First-principles data

ZnTa3B8 (P6/mmm); r2SCAN; ΔEf -0.43 eV/atom
orthorhombic Mg2CdHgS2Se2 (Pmm2, no. 25); PET-OMAD-S (machine-learned potential); ΔEf -0.85 eV/atom
WMo4C5 (P-6m2); PBEsol; ΔEf -0.23 eV/atom
rhombohedral Mg3CdS4 (R-3m, no. 166); optPBE-vdW; ΔEf -1.38 eV/atom
Zr3Ge3Ta2C2 (Fmmm); OFR2; ΔEf 0.35 eV/atom
Ba2Ni3S5 (Cmmm); PBEsol; ΔEf -0.93 eV/atom
MgV3N (Pm-3m); PBEsol; ΔEf -0.41 eV/atom
monoclinic Gd6As2PSb3 (C2/m, no. 12); MACE-MPA-0 (machine-learned potential); ΔEf -1.34 eV/atom
monoclinic Sn2S3Se (Pm, no. 6); TPSS (remark: doubtful: it includes the strain energy of another functional's geometry); ΔEf -0.43 eV/atom
monoclinic TiMoSi2 (C2/m, no. 12); r2SCAN; ΔEf -0.30 eV/atom
tetragonal Fe6SbSi (P4/mmm, no. 123); r2SCAN (remark: doubtful: it relaxed to a cell whose proportions differ from the given one's by over 8%); ΔEf -0.01 eV/atom
defect chalcopyrite CdGa2Te4; PBEsol; ΔEf -0.33 eV/atom